First-principles data

surface reaction CH3N_ads → CH3_ads + N_ads on single-crystal Ru(0001)
functional: non-spin-polarized r²SCAN+rVV10//rev-vdW-DF2 in VASP
remark: the same calculation in rev-vdW-DF2 missed its lab check; these minima needn't be the lowest
intrinsic forward barrier from the minimum immediately before the transition state: 1.460 eV
activation energy for the back reaction from the local minimum just after the saddle point: 1.769 eV

formation of AlH2* and N(CH3)3* from AlH2(N(CH3)3)* on the (111)-oriented Cu surface
functional: non-spin-polarized r²SCAN+rVV10//rev-vdW-DF2 in VASP
remark: the same calculation in rev-vdW-DF2 missed its lab check; these minima needn't be the lowest
intrinsic forward barrier from the minimum immediately before the transition state: 0.839 eV
activation energy for the back reaction from the local minimum just after the saddle point: 0.202 eV

the reaction CH3CH2OH* + O* → CH3CH2O* + OH* on Mo(110)
functional: non-spin-polarized r²SCAN+rVV10//rev-vdW-DF2
remark: the same calculation in rev-vdW-DF2 missed its lab check; these minima needn't be the lowest
intrinsic forward barrier from the minimum immediately before the transition state: 0.175 eV
activation energy for the back reaction from the local minimum just after the saddle point: 0.220 eV